Simulation summary

Crystal & Space group & Case & experiment & Method & Result \\
\hline
rutile TiO₂ (001) surface & P4₂/mnm & 8.8 Å slab & TiO2 (rutile, P42/mnm): electron affinity 4 eV (single crystal, derived from Au barrier height, assuming effective mass 9 m0, Au Schottky barrier) & HSE03 & electron affinity χ 3.4 eV \\
Zr₅C₂N₃ (100) surface & C2/m & 7.3 Å slab & - & DFT-r2SCAN & electronic DOS in a window of about ±0.2 eV centered on the Fermi energy 0.263 states/eV per atom \\